| compound | system | theory | result |
|---|---|---|---|
| gaseous InMe2(hfac)⁻ | doublet, anion of: (hexafluoroacetylacetonato)dimethylindium | ωB97X-D3(BJ) | In–C distance (center to ligand) 2.155 angstrom; In–O distance (center to ligand) 2.110 angstrom; carbon–indium–carbon angle 129 °; smallest carbon–indium–oxygen angle 107 °; widest angle at indium between In–C and In–O bonds 108 °; oxygen–indium–oxygen angle 92 ° |
| gaseous InMe(acac)⁻ | singlet, anion of: (acetylacetonato)(methyl)indium | ωB97X-D3(BJ) | In–C distance (center to ligand) 2.275 angstrom; shortest distance from the central indium atom to a ligand oxygen atom 2.463 angstrom; maximum In–O distance (central atom to ligand) 2.468 angstrom; ∠C–In–O 87 °; oxygen–indium–oxygen angle 74 ° |